crystal; symmetry; theory; result
La2Y3Ir2; C2/m; r²SCAN; "elastic constant C11 65.5 GPa; elastic constant C12 34.2 GPa; elastic constant C13 25.0 GPa; elastic constant C22 92.2 GPa; elastic constant C23 29.9 GPa; elastic constant C33 78.3 GPa"
Ba3Ag4Al7; C2/m; r²SCAN; "elastic constant C44 33.7 GPa; elastic constant C55 13.1 GPa; elastic constant C66 29.8 GPa; elastic constant C15 10.0 GPa; elastic constant C25 3.9 GPa; elastic constant C35 -2.5 GPa"
post-perovskite CaPtO3; -; r²SCAN; "elastic constant C11 373 GPa; elastic constant C12 102 GPa; elastic constant C13 69.2 GPa; elastic constant C22 230 GPa; elastic constant C23 130 GPa; elastic constant C33 336 GPa"
Sr2AuZn4Ge3; P-4m2; r²SCAN; "elastic constant C11 113 GPa; elastic constant C12 32.8 GPa; elastic constant C13 51.5 GPa; elastic constant C33 119 GPa; elastic constant C44 28.3 GPa; elastic constant C66 30.8 GPa"
Nb9WO25; C2; r2SCAN+U; "elastic constant C11 279 GPa; elastic constant C12 119 GPa; elastic constant C13 64.5 GPa; elastic constant C22 306 GPa; elastic constant C23 119 GPa; elastic constant C33 280 GPa"
CuInMo2O8; C2/c; r²SCAN; "elastic constant C11 207 GPa; elastic constant C12 87.2 GPa; elastic constant C13 115 GPa; elastic constant C22 162 GPa; elastic constant C23 99.4 GPa; elastic constant C33 270 GPa"
SrCaGaSn; Amm2; r²SCAN; "elastic constant C44 21.4 GPa; elastic constant C55 29.1 GPa; elastic constant C66 35.8 GPa"
TlBi2Cl7; P-1; r2SCAN+rVV10; "elastic constant C44 9.4 GPa; elastic constant C55 9.2 GPa; elastic constant C66 8.3 GPa; elastic constant C14 0.0 GPa; elastic constant C15 0.4 GPa; elastic constant C16 -0.1 GPa"
ScSe3; Cmcm; r2SCAN+rVV10; "elastic constant C11 155 GPa; elastic constant C12 13.7 GPa; elastic constant C13 90.3 GPa; elastic constant C22 71.7 GPa; elastic constant C23 13.7 GPa; elastic constant C33 155 GPa"
MgRh5In4; P4/mmm; r²SCAN; "elastic constant C11 234 GPa; elastic constant C12 128 GPa; elastic constant C13 121 GPa; elastic constant C33 246 GPa; elastic constant C44 88.2 GPa; elastic constant C66 91.5 GPa"
YCl3·6H2O; P2/c; r2SCAN+rVV10; "elastic constant C11 50.7 GPa; elastic constant C12 23.5 GPa; elastic constant C13 22.9 GPa; elastic constant C22 41.0 GPa; elastic constant C23 12.3 GPa; elastic constant C33 46.3 GPa"
Ba4Cu2O7; P2_1/c; r²SCAN; elastic constant C46 -5.0 GPa